First-principles data

Sc3SbGa4O12 in P2 / DFT-r2SCAN (remark: doubtful: the cell and its end members may not have kept one structure) / enthalpy of mixing ΔH_mix from the Pcca end members ScGaO₃ and SbGaO₃: 9.303 meV per atom
ScSbGa2O6 in Pcc2 / DFT-HSE06 (remark: doubtful: the cell and its end members may not have kept one structure) / enthalpy of mixing ΔH_mix from the Pcca end members ScGaO₃ and SbGaO₃: 21.01 meV per atom